Calculated properties

In9O8 (Fm-3m), (1 1 0) face; r2SCAN; γ_surf: 0.5 J/m2
Sb2Te (P-3m1); rev-vdW-DF2; D_calc: 6.68 g cm⁻³; E_hull (compound itself excluded from the hull): 80 meV per atom; electronic DOS g(EF): 0.57 per eV per atom
B3 BeTe; r2SCAN; phononic thermal conductivity κph parallel to the crystallographic a axis at room temperature from the BTE at the r2SCAN level: 77.32 W/(m·K); r2SCAN lattice thermal conductivity κL in the b direction at room temperature from the phonon Boltzmann equation: 77.32 W/(m·K); c-axis lattice thermal conductivity at room temperature from the Boltzmann transport equation with r2SCAN: 77.32 W/(m·K); MFP below which phonons contribute 50% of κ_lat at room temperature (r²SCAN, BTE): 163.0 nm; average lattice thermal conductivity κL at room temperature without isotope scattering (Boltzmann transport equation, r2SCAN): 152.65 W/(m·K); 4-phonon to total scattering rate ratio for heat-carrying modes (phonon BTE, r2SCAN, 300 K): 10.1 %
RhReSi3 (Pbcn); PBEsol; atomic volume: 14 A^3/atom